{"formula": "amorphous SiO₂ surface bearing 4.1 OH groups per nm²", "case": "reaction Mo(CO)6 → Mo(CO)5* + CO at a full inhibitor layer of butyl(dimethylamino)dimethylsilane (bound by SiMe2(nBu)(NMe2) + H* → SiC6H15* + C2H7N; 2.1 per nm²), less one molecule per cell,, in-plane cell area 1.45 nm²", "xc": "r2SCAN+rVV10", "remark": "one patch of a glass that a learned potential made; the slab has a lower form", "Bader charge of the reacting O atom at the transition state [e]": -1.45, "Bader charge of the reacting Mo atom at the transition state [e]": 1.44, "Bader charge of the reacting C atom at the transition state [e]": 1.13}